compound & symmetry & system & functional & remark & result \\
\hline
α-Al₂O₃ & - & (Hf_Al + V_Al) complex, in its lowest form at each charge & DD-r2SCAN & not checked against measurements & relaxation volume of the defect with charge 0 12.8 Å3 \\
wurtzite GaN & P6₃mc, hexagonal & (Ca_Ga + Liᵢ) complex, in its lowest form at each charge & DD-r2SCAN & not checked against measurements & relaxation volume of the defect with charge 0 15.6 Å3; formation energy sensitivity to equibiaxial tensile strain in the (001) plane for the defect with charge 0, ∂E_form/∂ε -355 meV/%; dE_f/dε for uniaxial stress ∥ [100] (ε > 0 in tension, q = 0, min. over orientations) -123 meV/%; dE_f/dε for uniaxial stress ∥ [100] (ε > 0 in tension, q = 0, max. over orientations) -113 meV/% \\